yttrium orthoniobate (YNbO4) in Cmmm / LAK (remark: without LO-TO splitting) / maximum zone-center phonon frequency (no LO-TO splitting): 784 cm⁻¹; vs experiment: YNbO4 (M fergusonite (monoclinic), C2/c): highest zone-centre phonon 815 cm⁻¹ (powder, Raman-active modes only, Raman spectroscopy)